## Bi2 O6 V1 Zn1 [Cm]
r2SCAN+U shifted to the HSE06 gap results
calculated optical absorption onset relative to E$_g$: 0.66 eV
photon energy at which the direct absorption coefficient reaches 10 μm⁻¹: 4.29 eV
absorption coefficient at 589 nm from direct transitions: 0.00 per μm
η$_{max}$ of an ideal 0.5 μm thick solar cell (direct transitions only): 2.8 %

## C14H13NO6 [P-1]
r2SCAN+rVV10 results
mean Bader charge on carbon atoms: 0.42 e
mean Bader charge on hydrogen atoms: 0.22 e
mean Bader charge on oxygen atoms: -1.22 e
mean Bader charge on nitrogen atoms: -1.38 e

## Al1 Au2 Pd1 [P4/mmm]
r²SCAN results
absorption cross section per unit volume of a small sphere in water from 400 to 700 nm: 18 μm²/μm³
absorption cross section per unit volume of a small sphere in water from 700 to 1350 nm: 6.3 μm²/μm³

## Rh5 Si2 Y3 [P4/mbm]
r²SCAN results
(ρλ)_max (worst transport axis): 78.1 ×10⁻¹⁶ Ω m²